Computed values

Within HSE, the Cl interstitial in 2H-molybdenum(IV) sulfide (P6₃/mmc) is found to have a distance from the Cl atom to its nearest neighbour, S (charge +1) of 1.91 Å and a distance from the Cl atom to its nearest neighbour, S (charge -1) of 2.62 Å.
Within r²SCAN, the Cl interstitial in zinc blende cadmium(II) sulfide is found to have a distance from the Cl atom to its nearest neighbour, S (charge +1) of 2.10 Å.